Calculated properties

A substitutional gold impurity at the cobalt site (Au_Co) (next to 1 Co, 2 Fe, 7 Ni and 2 Pd) in Fe3Co3PdNi9 (Pm, No. 6) (on 1 of 6 sublattice sites) was studied in DFT (PBEsol), where its ΔE_sub equals 0.27 eV.
Within HSE06 hybrid DFT, a thin (100)-oriented layer of SrAg5In (around 7 angstroms thick, outermost silver swapped out for lithium) is found to have a computed VBM–CBM gap of 0.00 eV.
Within MACE-MPA-0 (machine-learned potential), a neutral iron antisite on the gallium site (Fe_Ga) (next to 4 Fe, 9 Ga and 1 Sc) in ScFe5Ga7 (Imm2, No. 44) (26-atom supercell, referenced to the pure elements) is found to have a defect formation energy of 0.73 eV.
Experimentally, bulk Si (Fd-3m) has a smallest direct gap of 3.5 eV (approximate value). Within HSE12s, the hexagonal diamond Si (10-11) surface (H-terminated 10.3 Å slab) is found to have a computed min. direct gap of 1.811 eV.
Within r2SCAN+D3(BJ), a neutral aluminum antisite on the gallium site (Al_Ga) (4-fold site) in Ca2InGa3Al4 (P-4m2, No. 115) (40-atom supercell, referenced to the pure elements) is found to have a defect formation energy of 0.22 eV.
Within r2SCAN meta-GGA, the neutral zinc vacancy (V_Zn) (site 3 of 3) in Sr4PdZn3 (Pmm2, No. 25) (32 atoms per supercell) is found to have a maximum host-atom displacement of 0.167 Å.
Experimentally, bulk Rh5Ge3 (Pbam) has a band gap of 0 eV (a metal, no gap). the Rh5Ge3 (100) surface (Pbam, No. 55) (8.1 Å thick) was studied in DFT (PBEsol), where its computed VBM–CBM gap equals 0.00 eV.
Pb6STe5 (P-3m1, No. 164) was studied in DFT (PBEsol), where its θD from the mean sound velocity equals 189.6 K.
Within r2SCAN meta-GGA, the neutral gallium vacancy (V_Ga) (site 4 of 4) in Sr2Zn3Ga5 (P-4m2, No. 115) (30 atoms per supercell) is found to have an average displacement of first-nearest-neighbor atoms away from the defect site of -0.063 Å and a maximum host-atom displacement of 0.387 Å.
the Ca2Ag3In2 (001) surface (C2/m, No. 12) (19.6 Å thick) was studied in DFT (PBEsol), where its specific surface energy equals 0.99 J/m^2.
The (100) surface of In4AlP5 (I-4m2) (6.1 Å film) was studied in r2SCAN meta-GGA, where its VBM depth below vacuum equals 5.45 eV.
Zn4CuAg3 (R-3m, No. 166) was studied in SevenNet-0 (machine-learned potential), where its formation enthalpy equals -0.04 eV/atom.
ordered NbAs0.5P0.5 (C2, No. 5) was studied in r2SCAN+D3(BJ)-ATM+SOC (remark: doubtful), where its computed energy gap between occupied and unoccupied states equals 0.000 eV.
the Ta5Co (010) surface (Cmmm, No. 65) (13.3 Å thick) was studied in N12, where its mean density of states in a window of roughly ±0.2 eV centred on EF equals 1.083 states/eV per atom.
Within PET-OMAD-S (machine-learned potential), Sr5Ca2 (C2/c, No. 15) is found to have a volume per atom of 48.5 A^3/atom.
A substitutional zirconium impurity at the niobium site (Zr_Nb) (site 3 of 3) in 4Ha-NbSe2 (on 1 of 12 sublattice sites) was studied in BEEF-vdW, where its mean density of states in a window of roughly ±0.4 eV centred on EF equals 0.734 states/eV per atom.